First-principles data

TiCrC2 (No. 123)
functional: SCAN
remark: not the ground state
computed band gap Eg: 0.0 eV

ordered NbW0.5Mo0.5S4 (No. 25)
functional: PBE+D3(BJ)
bulk modulus: 58 GPa

CoTi2Al (R3m)
functional: PBE
⟨ρλ⟩ (orientational average): 13.80 10⁻¹⁶ Ω m²
bulk resistivity × MFP, basal plane: 12.09 10⁻¹⁶ Ω m²
ρλ along the c-axis: 19.22 10⁻¹⁶ Ω m²

α-titanium
functional: PBE
DOS within ~0.2 eV of EF: 1.092 states/eV per atom
Fermi velocity averaged over the Fermi surface: 2.714 10⁵ m/s